Compound & Case & Functional & Remark & Harmonic wavenumber [1/cm] \\
\hline
α-cristobalite SiO2(101) with 4.9 single silanols per nm² & band of the torsion of OH bonded to Si (mixed with the antisymmetric Ru-C stretch of C bonded to O and Ru; one mode per cell) at the reacting site after the step Ru(chd)(CO)3 → Ru(chd)(CO)2* + CO (chd = 1,3-cyclohexadiene), 1.6 nm² cell & rev-vdW-DF2 & such values missed their lab check in r2SCAN+rVV10; the product may have lower forms & 522 \\